DFT results

Ru3Pt3Ga (P-1) | r2SCAN | volume: 14.3 Å³/atom
CaIn (Pm-3m), (110) slab | r2SCAN | surface energy: 0.69 J/m2
K₂Na₄Co₂O₅ (P4₂/mnm) | the RPA on the spins' coupling (on r2SCAN+U's orbitals) | lead of parallel spins by the RPA: -74 meV per magnetic atom
PbVO3 (P4mm) | r2SCAN | largest atomic moment: 0.69 μB | magnetisation: 0.00 T | lead of parallel spins over the best other order: -19 meV per magnetic atom